First-principles data

Compound & Case & Theory & Remark & Result \\
\hline
the gas-phase reaction AsH2(tBu) → AsH3 + Me2C=CH2 & - & PBE0-D3(BJ) & not checked against measurements & reaction enthalpy change, ΔH_rxn (298 K) 88.7 kJ/mol; entropy of reaction, ΔS_rxn (T = 298 K, P = 1 bar) 158 J/(mol K) \\
GaN(101̄0) slab with a single H adsorbed on every top-layer N and a single OH on every top-layer Ga & band of the antisymmetric Ga-N stretch of NH bonded to three Ga (mixed with the skeletal bend at NH bonded to three Ga; skeletal bend at Ga bonded to three N and O; 11 modes per cell), 1.0 nm² cell & GGA-PBEsol & less sure, as it couples to atoms that were held & intensity-weighted band centre (harmonic) 575 cm⁻¹ \\
bare W(110) & reaction HfCp(OMe)3 → Hf(OMe)3* + C5H5* (HfCp(OMe)3 = (cyclopentadienyl)trimethoxohafnium), 1.13 nm² cell & r2SCAN+rVV10 & not checked against measurements & energy of the adsorbed products relative to the separated reactants, with surface annealing -4.22 eV \\
Cu_4 on bare Si(100)-p(2×2) with tilted (buckled) dimers & lowest form found, unreacted with the surface & r2SCAN+rVV10 & this method missed its lab check & Eb/n relative to isolated adatoms (positive = attractive) 0.28 eV; E_form per atom (vs. bulk metal) 0.42 eV; mean adsorption energy per atom relative to free atoms (positive = exothermic) 3.72 eV; energy to split into supported clusters of 2 and 2 atoms 0.73 eV \\
interstitial H near the interface of SiO2 on Si0.5Ge0.5(001) strained to Si & 5.6 Å into the amorphous SiO2 from interface 1, bonded to 1 O at charge +1, bonded to 1 Si at charge -1, Fermi level at the VBM of Si0.5Ge0.5, against H2 molecules & HSE & one site in one model; not checked against measurements & E_form(q = +1) 1.37 eV; E_form(q = 0) 2.48 eV \\
Mg ad-cluster of 3 atoms on Cu(111) & lowest heaped or upright form & r2SCAN+rVV10 & the program warned about an electronic state & minimum Mg-Mg interatomic distance in the cluster 2.99 Å; shortest distance to a surface Cu atom 2.58 Å; Σq_Bader over the cluster atoms 1.14 e; ms of the cluster (Hirshfeld, net) 0.1 Bohr magnetons; cluster/support interaction energy with the isolated cluster kept at its adsorbed geometry (positive for attraction) 2.72 eV \\
milotaite (PdSbSe) & r2SCAN structure & PBEsol + Boltzmann transport with a constant mean free path & the same calculation in r2SCAN missed its lab check; the mean Hall coefficient's sign depends on the scattering that is assumed & 295 K ordinary Hall coeff. (low field, − for electrons, + for holes) 4.45 ×10⁻¹⁰ m³/C \\
aqueous hydrolysis of the Si-N bond of SiF₃-NHSiH₃ (Si3N4 cluster model) assisted by F⁻ & 3 further explicit waters, etchant at 1 mol/L, an alternative to the lowest path found, associative path & r2SCAN-D4/SMD//B3LYP-D4 & this method missed its lab check; ωB97M-V's Si-N barriers are far below those from measured etch rates & Gibbs free energy barrier at 25 °C (largest rise from the reactants or any preceding minimum) 22.8 kJ/mol \\
vitreous Al₂O₃ & one N2 molecule, at one cell's lowest site, centred 1.64 Å from the nearest atom of the undisturbed glass, closest contact N to Al 2.45 Å & PBE0-D3(BJ) on r2SCAN+rVV10 geometries & not checked against measurements; a learned potential made the glass; bonds of the glass change; for the intact gas, which may also react with the glass & energy of solution from the gas phase (negative if energetically favourable) 0.68 eV \\
gas-phase dissociation Sn(tBu)(NMe2)3⁺ → Sn(tBu)(NMe2)2⁺ + NMe2 & - & ωB97M-V//ωB97X-D3(BJ) & not checked against measurements & fragmentation energy at 0 K 1.54 eV \\
aqueous Ga(OH)₂(H₂O)-PH₂ + HF reaction (Ga–P cleavage, GaP cluster model) & 1 further explicit water, etchant at 1 mol/L, a path on which the metal first binds the new group & r2SCAN-D4/SMD//B3LYP-D4 & this method missed its lab check; the metal has fewer neighbors than in many solids, so may react far more easily than its film; the metal may hold too few waters; ωB97M-V's barriers on metals are below measured ones & Gibbs free energy barrier at 25 °C (largest rise from the reactants or any preceding minimum) 53.9 kJ/mol; common logarithm of the transition-state theory (TST) rate per bond per second in 1 molar etchant at 25 °C 3.3 \\
elementary step SiH* → H* + Si* on the Si-terminated NiSi₂(111) slab & - & harmonic transition-state theory on r2SCAN+rVV10//rev-vdW-DF2 & the same calculation in rev-vdW-DF2 missed its lab check on barriers; no saddle, and the path may rise further & log₁₀ of the forward rate constant kf (s⁻¹) at 200 °C 11.3; log₁₀ of the forward rate constant kf (s⁻¹) at 300 °C 11.6; log₁₀ of the forward rate constant kf (s⁻¹) at 400 °C 11.8; base-10 logarithm of the per-site reverse rate constant in s⁻¹ at 300 °C and unit coverages 9.2 \\
reaction 3 IrCp(CO)2(g) + 5/3 Si3H8(g) → Ir3Si5(s) + 3 CpH(g) + 6 CO(g) + 31/6 H2(g) & - & CCSD(T) with measured sublimation enthalpies and rev-vdW-DF2's formation energy of the solid & - & heat of reaction at 298 K (ΔH) -3.80 eV \\
second reaction intermediate for Si–N bond cleavage by H₃PO₄ in the silicon nitride cluster model Si(OH)F₂-NHSiH₃ in aqueous solution & 3 further explicit waters, etchant at 1 mol/L, associative path; at this point: adduct & ωB97M-V/SMD//B3LYP-D4 & - & Si–N(leaving group) Wiberg bond index 0.46; IAO partial charge of the central Si 1.96 e; IAO atomic charge on the departing N atom -0.95 e \\
dissociation of adsorbed SiClI₂ into adsorbed SiClI and adsorbed I on the Ru/Si-terminated (110) surface of CsCl-type RuSi & - & harmonic transition-state theory on RPBE//rev-vdW-DF2 & - & log₁₀ of the forward rate constant kf (s⁻¹) at 200 °C 7.7; log₁₀ of the forward rate constant kf (s⁻¹) at 300 °C 8.5; log₁₀ of the forward rate constant kf (s⁻¹) at 400 °C 9.1; base-10 logarithm of the per-site reverse rate constant in s⁻¹ at 300 °C and unit coverages 7.9 \\
ligand exchange [WO₂(OH)₂(H₂O)₂] + C₂H₅NO₂ → [WO₂(C₂H₄NO₂)(OH)(H₂O)] + 2 H₂O in water & ligand, in any protonation state: glycinate & r2SCAN-D4/SMD//B3LYP-D4 with 12 explicit outer waters & not checked against measurements, and ωB97M-V/SMD's mean absolute error on binding constants is 1.8 log units & logarithmic equilibrium constant log K at 25 °C 0.2 \\
the aqueous cleavage of the W-O bond of WO2(OH)-OWO2OH (a cluster model of WO3) by two HF & 3 further explicit waters, etchant at 1 mol/L, its parts already together, a path on which the metal first binds the new group & ωB97M-V/C-PCM//B3LYP-D4 & this method missed its lab check; rough, as its top isn't a saddle; the metal has fewer neighbors than in many solids, so may react far more easily than its film; the metal may hold too few waters; ωB97M-V's barriers on metals are below measured ones; forms with a further bridge, which can be much lower, were left out & Gibbs free energy barrier at 25 °C (largest rise from the reactants or any preceding minimum) 46.1 kJ/mol; log10(k_Eyring/s⁻¹) per bond at 25 °C with 1 mol/L pre-associated etchant 4.7 \\
gas-phase reaction SiH2I2 → SiH2I + I & - & r2SCAN+rVV10//PBE0-D3(BJ) & not checked against measurements & molar enthalpy of reaction at 298 K 286.8 kJ/mol \\
hydroxylated m-ZrO₂(1̄11) with 4.5 bridging OH/nm² & reaction [C4H9S]* + Ru(EtCp)2 → EtCp* + [C4H9S]Ru(EtCp)* (Ru(EtCp)2 = bis(ethylcyclopentadienyl)ruthenium) at a full inhibitor layer of butanethiol (bound by BuSH + OH* → C4H9S* + H2O; 3.0 per nm²), less one molecule per cell,, 1.33 nm² cell & HSE06-D3(BJ)//r2SCAN+rVV10 & not checked against measurements & reaction energy to the adsorbed products, relative to the separated reactants 0.65 eV \\
heavily yttrium-doped ZnO (P63mc, 6.25% of the zinc replaced, 2.6×10²¹ dopant atoms/cm³) & periodic array of neutral dopants, at the undoped r2SCAN lattice, no spin-orbit coupling & HSE06 on r2SCAN geometries & not checked against measurements & relative band velocity at EF (doped/undoped, with the dopant-array band-folding correction) 1.04; spectral weight of the unfolded band at the Fermi surface 93 %; fraction of the band's weight on yttrium at the Fermi surface 3.7 %; fraction of the band on the replaced host atom prior to doping, at the Fermi surface 2.7 % \\
splitting of Ta(CH₃)₂Cl* into Ta(CH₃)Cl* and CH₃* on the TaSi₂(101̄2) surface with silicon as the outermost layer & - & rev-vdW-DF2 & this method missed its lab check; the surface itself rearranges & activation energy from the adsorbed reactant 0.54 eV \\
the gas-phase dissociative ionization e⁻ + NbMe2 → NbMe + CH3⁺ + 2 e⁻ & - & r2SCAN-D4//ωB97X-D3(BJ) & not checked against measurements & thermochemical threshold Eth(0 K) 12.77 eV \\
gas-phase oxidative addition CoCp(CO) + CH3CH2I → Co(C2H5)CpI(CO) & - & transition-state theory with Eckart tunneling on ωB97M-V//ωB97X-D3(BJ) & this method missed its lab check on rates; needs a change of spin, so may be far slower; may be far slower at low pressure; backside and radical paths weren't searched & log10 reaction probability per collision (100 °C, triplet channel, high-pressure limit) -13.4; log10 reaction probability per collision (200 °C, triplet channel, high-pressure limit) -11.7; log10 reaction probability per collision (300 °C, triplet channel, high-pressure limit) -10.5; log10 reaction probability per collision (400 °C, triplet channel, high-pressure limit) -9.7 \\
C₂H₄-adsorbed hydroxylated anatase TiO₂ (001) surface, 4.7 terminal OH groups/nm² & coverage 0.78 per nm², intact & r2SCAN+rVV10 & the real surface's reconstruction is left out & surface deformation energy 0.02 eV; adsorbate distortion energy 0.00 eV; adsorbate-slab interaction energy, excluding deformation energies -0.41 eV; adsorption energy contribution from nonlocal vdW correlation -0.13 eV; ΔE_ZPE on adsorption 0.04 eV; top harmonic vibrational wavenumber of the adsorbate 3222 cm⁻¹ \\